With r2SCAN+U, we obtain for Cu4 O5 U1 [I4/m, no. 87] a formation enthalpy of -1.40 eV atom⁻¹.
With r2SCAN+rVV10, we obtain for LaRu [Pm-3m] a formation enthalpy of -0.03 eV atom⁻¹.